First-principles data

Formula & Symmetry & System & Method & Calculated lowest direct band-gap energy E$_{dir}$ [eV] & Strain energy per atom [meV/atom] & Mean in-plane normal stress in the tension-positive convention [GPa] \\
\hline
Sr$_{2}$PtH$_{4}$ & I4/mmm, #139 & +2% equibiaxial strain in (001) & HSE06 hybrid DFT & 1.942 & 3.312 & 1.738 \\